First-principles data

- carborundum (P42/mnm), -2% axial strain in the [100] direction: vdW-DF3-opt1 E_strained − E_unstrained 4.282 meV atom⁻¹, tension-positive uniaxial stress -6.072 GPa
- LiLa2AuO2Se2 (P-4m2), +0.8% (001) biaxial strain: MACE-MPA-0 (machine-learned potential) E_strained − E_unstrained 0.934 meV atom⁻¹, mean in-plane stress (negative in compression) 0.954 GPa
- ditantalum silicide (I4/mcm), -1.2% axial strain in the [100] direction: MACE-MPA-0 (machine-learned potential) E_strained − E_unstrained 1.921 meV atom⁻¹, tension-positive uniaxial stress -3.134 GPa
- K2TlTaSe4 (I-42m), -1.2% (001) biaxial strain: r2SCAN meta-GGA E_strained − E_unstrained 1.259 meV atom⁻¹, mean in-plane stress (negative in compression) -0.534 GPa
- alpha-titanium, -1.6% axial strain in the [1-100] direction: MEAM (force field) E_strained − E_unstrained 1.753 meV atom⁻¹, tension-positive uniaxial stress -1.998 GPa
- Sc3ZnAl2 (P4/mmm), +3% (110) biaxial strain: MACE-MPA-0 (machine-learned potential) E_strained − E_unstrained 17.32 meV atom⁻¹, mean in-plane stress (negative in compression) 4.405 GPa
- Mg2ZnCdTe4 (Pm), +1.2% biaxial strain in the (001) plane: SevenNet-l3i5 (machine-learned potential) E_strained − E_unstrained 1.598 meV atom⁻¹, mean in-plane stress (negative in compression) 0.628 GPa
- ordered Ga0.25Al0.75As (P-43m), -1.5% (001) biaxial strain: GFN1-xTB (tight binding) E_strained − E_unstrained 2.621 meV atom⁻¹, mean in-plane stress (negative in compression) -1.291 GPa
- zincblende indium monophosphide, +0.8% axial strain in the [110] direction: r2SCAN+D3(BJ)-ATM E_strained − E_unstrained 0.469 meV atom⁻¹, tension-positive uniaxial stress 0.734 GPa
- LuAuGe (P63mc), -2% axial strain in the [1-100] direction: r2SCAN meta-GGA E_strained − E_unstrained 3.001 meV atom⁻¹, tension-positive uniaxial stress -2.421 GPa
- Mg2ZnN2 (I4/mmm), -1% axial strain in the [100] direction: PET-OMAD-S (machine-learned potential) E_strained − E_unstrained 0.771 meV atom⁻¹, tension-positive uniaxial stress -2.100 GPa
- zinc aluminum selenide (P-42m), +0.75% axial strain in the [110] direction: SevenNet-l3i5 (machine-learned potential) E_strained − E_unstrained 0.303 meV atom⁻¹, tension-positive uniaxial stress 0.525 GPa
- MgZn2O3 (I4/mmm), +2.25% (001) biaxial strain: r2SCAN meta-GGA E_strained − E_unstrained 7.280 meV atom⁻¹, mean in-plane stress (negative in compression) 5.137 GPa
- wurtzite gallium monoarsenide (P63mc), +1.5% (11-20) biaxial strain: Tersoff (force field) E_strained − E_unstrained 4.407 meV atom⁻¹, mean in-plane stress (negative in compression) 2.070 GPa
- ordered Ge0.25Si0.75 (P-4m2), -0.75% (001) biaxial strain: Tersoff (force field) E_strained − E_unstrained 1.077 meV atom⁻¹, mean in-plane stress (negative in compression) -1.119 GPa
- 3C-aluminium nitride, -1% (001) biaxial strain: SCAN E_strained − E_unstrained 2.124 meV atom⁻¹, mean in-plane stress (negative in compression) -3.243 GPa
- TeO3 (R-3c), -3% biaxial strain in the (0001) plane: TM E_strained − E_unstrained 11.83 meV atom⁻¹, mean in-plane stress (negative in compression) -5.506 GPa
- Zn2Hg4Se5Te (P3m1), +2% (10-10) biaxial strain: DFT (PBEsol) E_strained − E_unstrained 4.954 meV atom⁻¹, mean in-plane stress (negative in compression) 1.484 GPa
- B2PSb (R3m), uniaxial strain ∥ [11-20]: +2%, transverse dimensions constant: DFT (PBEsol) E_strained − E_unstrained 4.891 meV atom⁻¹, tension-positive uniaxial stress 5.234 GPa
- Rb2PdH6 (Fm-3m), +1.6% uniaxial strain along [110]: DFT-LDA E_strained − E_unstrained 0.186 meV atom⁻¹, tension-positive uniaxial stress 0.330 GPa
- Mg3Cd3Se5Te (P3m1), -0.8% uniaxial strain along [0001]: DFT (PBEsol) E_strained − E_unstrained 0.279 meV atom⁻¹, tension-positive uniaxial stress -0.392 GPa
- Ba3Au2Zn2As4 (P-3m1), +1.5% axial strain in the [1-100] direction: SevenNet-l3i5 (machine-learned potential) E_strained − E_unstrained 1.172 meV atom⁻¹, tension-positive uniaxial stress 0.920 GPa
- delafossite CuInO2 (R-3m), -1.5% uniaxial strain along [11-20]: r2SCAN meta-GGA E_strained − E_unstrained 1.400 meV atom⁻¹, tension-positive uniaxial stress -2.197 GPa
- Ba3Zr2PbO9 (P-3m1), -0.75% (0001) biaxial strain: r2SCAN meta-GGA E_strained − E_unstrained 1.526 meV atom⁻¹, mean in-plane stress (negative in compression) -2.175 GPa
- rhombohedral potassium metaniobate (R3m), +0.5% axial strain in the [1-100] direction: AM05 (remark: doubtful: the cells may differ in a second way, such as a distortion that only some of them made, so their differences needn't come from the stated change) E_strained − E_unstrained 0.003 meV atom⁻¹, tension-positive uniaxial stress 0.136 GPa
- Cd3Zn3SeTe5 (P3m1), +2% axial strain in the [0001] direction: Stillinger-Weber (force field) E_strained − E_unstrained 2.500 meV atom⁻¹, tension-positive uniaxial stress 1.348 GPa
- delafossite LaCuO2 (R-3m), +2% axial strain in the [11-20] direction: DFT-LDA E_strained − E_unstrained 2.668 meV atom⁻¹, tension-positive uniaxial stress 2.485 GPa
- rhombohedral indium(II) selenide, +3.38% [1-100]/[11-20] shear strain: r2SCAN+D3(BJ) E_strained − E_unstrained 2.518 meV atom⁻¹, tangential stress 0.809 GPa
- Rb2CuAgZn2Se4 (C2/m), -1.6% uniaxial strain along [100]: DFT (PBEsol) E_strained − E_unstrained 0.589 meV atom⁻¹, tension-positive uniaxial stress -0.456 GPa
- BaTeSe2 (P4mm), +2% (001) biaxial strain, out-of-plane dimension fixed: PET-OMAD-S (machine-learned potential) E_strained − E_unstrained 8.962 meV atom⁻¹, mean in-plane stress (negative in compression) 2.228 GPa
- Zn5S3Te2 (C2), -3% uniaxial strain along [010]: Stillinger-Weber (force field) E_strained − E_unstrained 4.610 meV atom⁻¹, tension-positive uniaxial stress -2.061 GPa
- InGa6P7 (R3m), +1% (0001) biaxial strain: GFN1-xTB (tight binding) E_strained − E_unstrained 2.070 meV atom⁻¹, mean in-plane stress (negative in compression) 1.427 GPa